We ran PBEsol on HSE06 geometries on the scandium interstitial in diamond cubic Si (charge 0, spin 3/2, about Td symmetry, nucleus: Si with 4 Si at 2.35 to 2.36 Å, 8.06 Å from the atom with the most spin, mean of 24 alike) (remark: the ground state is unsure; sensitive to the k-mesh; the isotropic part lacks core polarization) and found that its Fermi-contact hyperfine coupling a for silicon-29 is -4.63 MHz and its anisotropic ²⁹Si hyperfine constant b (A∥ = a + 2b) is -0.06 MHz.
When the oxygen interstitial complexed with a carbon substitutional on nitrogen in beta-Si3N4 (charge +2, spin 1/2, on the N site with 3 Si at a mean 1.73 Å, about C1 symmetry, nucleus: Si with 3 N at 1.67 to 1.70 Å and 1 O at 1.78 Å, 2.62 Å from the atom with the most spin) is calculated with r²SCAN on HSE06 geometries (remark: the isotropic part lacks core polarization), the Fermi-contact hyperfine coupling a for silicon-29 is -33.9 MHz and the anisotropic ²⁹Si hyperfine constant b (A∥ = a + 2b) is -2.76 MHz.
We ran PBEsol on HSE06 geometries on the silicon vacancy complexed with a fluorine substitutional on carbon in 4H-SiC (4H polytype, charge +1, spin 1, on the hexagonal site of Si and the quasi-cubic site of C, about Cs symmetry, nucleus: Si with 4 C at 1.83 to 1.90 Å, 1.83 Å from the atom with the most spin, mean of 2 alike, the lower in isotropic coupling's size of 2 such) (remark: the isotropic part lacks core polarization) and found that its Fermi-contact hyperfine coupling a for silicon-29 is 7.06 MHz and its anisotropic ²⁹Si hyperfine constant b (A∥ = a + 2b) is -0.56 MHz.
We ran DD-PBE0 on HSE06 geometries on the silicon vacancy complexed with an arsenic substitutional on silicon in alpha-quartz SiO2 (charge 0, spin 1/2, about C1 symmetry, nucleus: Si with 4 O at 1.60 to 1.69 Å, 2.44 Å from the atom with the most spin) (remark: the isotropic part lacks core polarization) and found that its Fermi-contact hyperfine coupling a for silicon-29 is 9.81 MHz and its anisotropic ²⁹Si hyperfine constant b (A∥ = a + 2b) is 0.66 MHz.
We ran hybrid DFT (HSE06) on a vacancy of Si in zinc-blende SiGe (space group F-43m) (an ordered alloy, charge -2, spin 1, about C3v symmetry, nucleus: Si with 4 Ge at 2.40 to 2.41 Å, 6.22 Å from the atom with the most spin, mean of 6 alike) (remark: the ground state is unsure; the isotropic part lacks core polarization) and found that its Fermi-contact hyperfine coupling a for silicon-29 is -4.89 MHz and its anisotropic ²⁹Si hyperfine constant b (A∥ = a + 2b) is -1.07 MHz.
When a copper substitutional on silicon in Si2N2O (space group Cmc21, No. 36) (charge 0, spin 3/2, about C1 symmetry, nucleus: Si with 1 O at 1.61 Å and 3 N at 1.70 to 1.75 Å, 3.11 Å from the atom with the most spin) is calculated with r²SCAN on HSE06 geometries (remark: the isotropic part lacks core polarization), the Fermi-contact hyperfine coupling a for silicon-29 is 8.42 MHz and the anisotropic ²⁹Si hyperfine constant b (A∥ = a + 2b) is -0.50 MHz.